DFT results

[optB88-vdW] ordered RuAl2.25In0.75 (P2/m) (remark: doubtful: it includes the strain energy of another functional's geometry): formation energy referenced to the P42/mnm phases of RuIn3 and RuAl3 = 44.05 meV per atom
[optB88-vdW] ordered RuAl0.75In2.25 (P1) (remark: doubtful: it includes the strain energy of another functional's geometry): formation energy referenced to the P42/mnm phases of RuIn3 and RuAl3 = 35.20 meV per atom